First-principles data

(0 0 1) Ca9Pt2O9 surface [I4/mmm]; DFT-r2SCAN; surface energy 0.38 J/m²